Simulation summary

- MnCo4Ni3 (P-4m2, no. 115), biaxial ε_∥ = +1.6%, (100) plane: RPBE calculated band gap E_g 0.0 eV
- Ti2Si3C5 (P3m1, no. 156), +1% [0001] uniaxial strain: LDA calculated band gap E_g 1.1 eV